DFT (r2SCAN) predicts that Rb2NaInI4 (P2/m) has a mean distance from the I site to its 6 nearest neighbours of 3.547 Å.
hybrid DFT (HSE06) gives Ba4AsSe2I (P2/m) a mean distance from the I site to its 6 nearest neighbours of 3.530 Å.
DFT (r2SCAN) gives K3NaN4I2 (Cm) a mean distance from the I site to its 6 nearest neighbours of 3.386 Å.